{"formula": "HK3OS4W", "sg": "Pmn2_1", "case": "I_S (site 2 of 3), sublattice concentration 1/16", "xc": "DFT-PBEsol", "remark": "doubtful: two programs disagree under PBEsol", "largest single-site spin moment (m_max) [Bohr magnetons]": 0.253}
{"formula": "AsCrMnRu", "sg": "F-43m", "xc": "PBEsol+DMFT", "largest lasting magnetic moment of any d shell in the paramagnetic regime [Bohr magnetons]": 3.445, "maximum equal-time d-shell moment [Bohr magnetons]": 3.624}
{"formula": "ordered Ga0.25Al0.75As", "sg": "I-42m", "case": "neutral V_Al (site 2 of 2), 32-atom supercell", "xc": "DFT-HSE06", "remark": "doubtful", "theoretical width of the largest electronic gap close to E_F [eV]": 1.481, "measured": "undoped Ga0.25Al0.75As (alloy, F-43m): band gap = 2.0 eV (300 K, indirect, Schottky barrier photoresponse)"}
{"formula": "Ti3Sn", "sg": "Pm-3m", "case": "Bi substituting for Ti, 1 in 24", "xc": "rVV10", "average DOS within approximately ±0.4 eV of the Fermi level [states/eV per atom]": 1.389}